Simulation summary

1. calcite-type indium orthoborate (space group R-3c, rhombohedral): r2SCAN+rVV10, without spin-orbit coupling, over all directions electron band mass 0.45 m_e
2. Ba8 In8 O19 (space group Cm, monoclinic): r2SCAN, without spin-orbit coupling, over all directions electron band mass 0.55 m_e
3. S6 Sb2 Sn1 Tl2 (space group P-3, trigonal): HSE06 with spin-orbit coupling where it matters electron band mass 0.39 m_e
4. Mg1 P2 Sn1 (space group I-42d, tetragonal): r2SCAN meta-GGA electron band mass 0.19 m_e
5. Al1 In1 O3 (space group P63/mmc, hexagonal): r2SCAN, without spin-orbit coupling, over all directions electron band mass 0.30 m_e
6. Br3 In1 Sn1 (space group R3c, rhombohedral): HSE06 with spin-orbit coupling where it matters, over all directions electron band mass 0.89 m_e
7. Ag1 Al1 Cd2 S4 (space group I-42m, tetragonal): HSE06 with spin-orbit coupling where it matters, over all directions electron band mass 0.22 m_e
8. Hg3 Te4 Tl2 (space group C2/c, monoclinic): HSE06 with spin-orbit coupling where it matters, over all directions electron band mass 0.19 m_e
9. defect chalcopyrite cadmium indium telluride: HSE06 with spin-orbit coupling where it matters, over all directions electron band mass 0.14 m_e [observed: electron mass 0.15 m_e (approximate, nearly independent of composition across the CdIn2Se4-CdIn2Te4 alloys, thermoelectric power)]
10. delafossite silver indium oxide: HSE06 with spin-orbit coupling where it matters, over all directions electron band mass 0.33 m_e
11. Ga3PSe3 (space group Pmn21): HSE06 with spin-orbit coupling where it matters electron band mass 0.18 m_e
12. Ge2 O6 Sn1 (space group C2/c, monoclinic): r2SCAN+rVV10, without spin-orbit coupling, over all directions electron band mass 0.35 m_e